Formula	Space group	System	Functional	Remark	Isotropic ¹³C hyperfine coupling constant [MHz]	¹³C anisotropic hyperfine parameter b (A∥ = a + 2b) [MHz]	Voronoi spin population of the atom [electrons]
3C-silicon carbide	-	vanadium atom occupying a Si lattice site, 3C polytype, charge 0, spin 1/2, about D2d symmetry, nucleus: C with 3 Si at 1.87 to 1.88 Å and 1 V at 1.96 Å, 1.96 Å from the atom with the most spin, mean of 4 alike	PBEsol on HSE06 geometries	not a gapped ground state in this method	-10.7	0.41	-0.003
C	Fd-3m	Os on C's site, charge +1, spin 1/2, about D2d symmetry, nucleus: C with 4 C at 1.54 to 1.56 Å, 2.97 Å from the atom with the most spin, mean of 8 alike	DD-PBE0 on HSE06 geometries	-	-1.30	0.61	-0.001